r2SCAN meta-GGA predicts that NaAuI4O12 [P1, triclinic] has an E_f of -0.43 eV per atom.
r2SCAN meta-GGA predicts that Zn2Co2BaB [P4/mmm, tetragonal] has an E_f of -0.03 eV per atom.